DFT results

formula, symmetry, system, method, remark, result
a-In-Zn-O (cation ratio In:Zn = 1:1), -, "O atom (neighbours Zn at 2.00 Å (which has 4 O), Zn at 2.06 Å (4 O), In at 2.16 Å (6 O), In at 2.32 Å (5 O)), non-defective cell, melt-quench realization 2, spectrum broadened by 1 eV, photon energies calibrated using the experimental ZnO peak", LAK with a full core hole on r2SCAN geometries, such values missed their lab check; a learned potential made the glass, onset of the O K-edge absorption (where the cross-section reaches 0.25 Mb) 531.42 eV; centroid of the O K-edge absorption (over 528 to 548 eV) 538.15 eV; peak energy of the O K-edge absorption (1st of 3 peaks) 533.7 eV; peak energy of the O K-edge absorption (2nd of 3 peaks) 536.3 eV; peak energy of the O K-edge absorption (3rd of 3 peaks) 540.1 eV
the intermediate in the aqueous cleavage of the Ti-N bond of Ti(OH)3-NHTi(OH)3 (a cluster model of the oxidised surface of a nitride of Ti) by H2PO4⁻, -, "3 further explicit waters, etchant at 1 mol/L, a path on which the metal first binds the new group; at this point: with the bond whole and a new group other than water on the metal", B3LYP-D4/C-PCM, -, Ti-N distance (bond to the leaving group) 2.154 Å
"asymmetric CSL boundary of fcc Rh with an O interstitial, Σ75, 52.2°, (3 -4 0)/(2 -11 10)", -, "rank 1 among 164 sites, lowest MLIP energy first, solute density 0.92 nm⁻²", GGA-PBEsol, not checked against measurements, segregation energy from its most stable site in bulk Rh (negative if bound) -2.03 eV
β-N4Si3, -, "substitutional niobium on the silicon site (NbSi), total magnetic moment 1 μB for q = -2 and 0 μB for q = -3", HISS, "one charge is never the lowest (negative U); one vibration describes it poorly; the carrier changes its orbital on the way; such barriers missed their lab check, and real ones can be far lower", classical capture barrier from the configuration-coordinate curves (electron capture at charge -2) 0.78 eV
amorphous 1:1:2 indium-gallium-zinc oxide, -, "Zn atom (bonded to 4 O; 3.50 Å from the defect) at an O vacancy (charge +2; the missing O was bonded to 3 In and 1 Zn; nearest metals In at 2.1 Å, In at 2.2 Å, Zn at 2.4 Å, In at 2.8 Å and Zn at 3.5 Å)", r²SCAN, "not checked against measurements; a learned potential made the glass; includes a lasting rearrangement of the glass; without the cell's charged background, about 0.2 eV higher per unit of positive charge; with the core hole its sign may differ", initial-state Zn 1s binding-energy shift (relative to its element's mean in the defect-free film) 0.53 eV; initial-state Zn 1s binding-energy shift (relative to the same atom without the defect) -0.27 eV
"Ge(001)-(2×1), bare except at the reaction site", -, "reaction H* + H* → H2(g) (recombinative desorption) at neighbouring atoms of two dimers in one row (Ge-H and Si-H), 2.56 nm² simulation cell", transition-state theory on rev-vdW-DF2//r2SCAN+rVV10, r2SCAN+rVV10 missed its lab check on barriers, log10 of the rate constant of crossing the barrier in s⁻¹ (300 °C) 0.6; log10 of the rate constant of crossing the barrier in s⁻¹ (400 °C) 2.5; log10 of the rate constant of crossing the barrier in s⁻¹ (500 °C) 3.9
SiH3CH2CHCH2 adsorbed on δ-Ni2Si(100) (b < a < c setting) with Ni termination, -, -, optB88-vdW//rev-vdW-DF2, the same calculation in rev-vdW-DF2 missed its lab check on binding energies, harmonic free energy of adsorption at 10 Pa (200 °C) -1.16 eV; harmonic free energy of adsorption at 10 Pa (300 °C) -0.85 eV; harmonic free energy of adsorption at 10 Pa (400 °C) -0.55 eV
Pca2₁ HfO2 with 6.25% Si on the cation sites, -, "single-domain (001) epitaxial film at 0% in-plane biaxial strain, single Hf30Si2O64 SQS, 1 ∥ long axis, 3 ∥ polarization defined relative to the fluorite phase", GGA-PBEsol, not checked against measurements, piezoelectric constant e33 -1.80 C/m²; piezoelectric constant e31 -2.40 C/m²; piezoelectric constant e32 -1.54 C/m²; piezoelectric constant e15 -0.55 C/m²; piezoelectric constant e24 0.88 C/m²
reaction ScCpCl* → Sc(Cp)* + Cl* on Al/Sc-terminated Al3Sc(111), -, -, rev-vdW-DF2, this method missed its lab check; the saddle has no imaginary mode on a rigid slab, activation barrier from the adsorbed reactant 0.73 eV
zincite (OZn), -, "substitutional copper on the zinc site adjacent to substitutional nitrogen on the oxygen site (CuZn–NO), +2 charge state, spin-1, near-Cs symmetry", DD-PBE0 on HSE06 geometries, -, net spin on all the Cu atoms 0.54 electrons; net spin on all the N atoms 1.00 electrons; net spin on all the O atoms 0.41 electrons; net spin on all the Zn atoms 0.05 electrons
short-circuited capacitor of tetragonal P4mm BaTiO3(001) with Ir-terminated IrAl(001) electrodes, -, "17 cation planes thick, ending in TiO2, CsCl-type IrAl strained to fit the film, abrupt single-domain model, at the interface that the polarization points toward", r2SCAN+rVV10, not checked against measurements; the electrode is strained by up to 6.2%, areal density of contacts from the film's O to the electrode's Ir 12.7 per nm²; shortest length of contacts from the film's O to the electrode's Ir 2.09 Å; mean length of contacts from the film's O to the electrode's Ir 2.09 Å; areal density of contacts from the film's Ti to the electrode's Ir 25.4 per nm²; shortest length of contacts from the film's Ti to the electrode's Ir 2.79 Å; mean length of contacts from the film's Ti to the electrode's Ir 2.79 Å
the gas-phase ion-pair formation e⁻ + MoO2ClBr → MoOClBr⁺ + O⁻ + e⁻, -, -, B2GP-PLYP-D3(BJ)//ωB97X-D3(BJ), not checked against measurements, thermochemical threshold energy at 0 K 13.90 eV
bond scission in HCHO* yielding CH2* + O* on Si-terminated CoSi2(111) after adsorption of an additional 16.1 Si atoms nm⁻², -, periodic surface cell of 1.12 square nanometres, RPBE//rev-vdW-DF2, -, "activation barrier from the adsorbed reactant 1.16 eV; reverse activation barrier from the separately adsorbed products 0.75 eV; energy of the transition state relative to the gas-phase reactant 0.27 eV; energy of the transition state less that on the clean surface, both relative to the gas 0.26 eV"
diamond cubic Si, No. 227, "interstitial ruthenium (Ru_i), charge +1, spin 1/2, about D2d symmetry, nucleus: Si with 4 Si at 2.35 to 2.38 Å and 1 Ru at 2.77 Å, 2.77 Å from the atom with the most spin, mean of 2 alike", r2SCAN on HSE06 geometries, -, net spin on the atom (in its Voronoi cell) 0.015 electrons
"Ti(CH3)Cl3 adsorbed on the TiSi2 (131) facet terminated by silicon and titanium (C54 structure, a axis shortest, c axis longest)", -, -, rev-vdW-DF2, "some starts fell apart, so it may be short-lived", shortest bond from adsorbate Ti to surface Si 2.59 Å; shortest bond from adsorbate Ti to surface Ti 2.87 Å; shortest bond from adsorbate C to surface Ti 2.37 Å; shortest bond from adsorbate Cl to surface Ti 2.36 Å; Ti-C bond length within the adsorbate 2.28 Å; longest C-H bond length within the adsorbate 1.12 Å
the reaction Mo(NH3)Cl3* → Mo(NH2)Cl3* + H* on Mo/N-terminated β-Mo2N(001), -, -, RPBE//rev-vdW-DF2, this method puts whole depositions too far uphill, reaction energy (each species adsorbed separately) -0.53 eV
unimolecular dissociation pathway TiF3(NH2)⁻ → NH2⁻ + TiF3 in vacuum, -, -, ωB97M-V//ωB97X-D3(BJ), not checked against measurements, dissociation energy at 0 K 4.04 eV
(111) face of bare copper, -, "ordered monolayer of the amine C18H39N (R-NH2 → RNH2*, R = octadecyl), molecular coverage 3.64 nm⁻², 1 per periodic cell", rev-vdW-DF2, this kind of calculation missed its lab check; such changes were mostly too negative, change in work function on coating -2.40 eV
the aqueous cleavage of the Ge-O bond of Ge(OH)2F-OSiH3 (a cluster model of SiGe's oxide) by HF, -, "3 further explicit waters, etchant at 1 mol/L, associative path", LC-ωPBE-D3(BJ)/SMD//B3LYP-D4, this method missed its lab check; the change with temperature is unreliable, "log10 of the Eyring rate per bond in s⁻¹ (80 °C, 1 mol/L of etchant) 6.1"
bare rutile TiO2(110), -, "ordered monolayer of the phosphonic acid C8H19O3P (R-PO(OH)2 → RPO3H* + H*, R = octyl, H* on a surface anion)", r2SCAN+rVV10 on rev-vdW-DF2 geometries, "not checked against measurements; sensitive to the slab's thickness; a small difference, which magnifies errors; at one density or more, not every molecule is bonded to the surface; at one density or more, protons moved, so the layer isn't quite the equation's product", "reaction energy per added molecule (on going from 3.49 to 5.23 per nm², negative if favourable) -1.6 eV"
gas-phase ion-pair formation e⁻ + MoO2(NEt2) → MoO(NEt2)⁺ (rearranged) + O⁻ + e⁻, -, -, r2SCAN-D4//ωB97X-D3(BJ), not checked against measurements, thermochemical threshold energy at 0 K 12.08 eV
GaLiMg2, No. 225, r2SCAN-optimized geometry, LAK + Boltzmann transport with a constant mean free path, the same calculation in r2SCAN missed its lab check, ordinary weak-field Hall coefficient at 295 K (negative if electron-like) -0.325 ×10⁻¹⁰ m³/C
gas-phase reaction CH2CHNH2 → C2H2 + NH3, -, -, optB88-vdW//PBE0-D3(BJ), not checked against measurements, reaction enthalpy at 298 K 147.9 kJ/mol
B on a Si site at the Σ5 (210)[001] symmetric tilt grain boundary of CaF2-type NiSi2, -, solute concentration at the boundary of 1 atom/1.30 nm², RPBE, not checked against measurements; the fracture surfaces are metastable; the cut leaves faces that lie above the crystal's plain ones, Rice-Wang change in the work of separation per solute atom (negative if embrittling) (solute at its most stable site on either fracture surface) 0.26 eV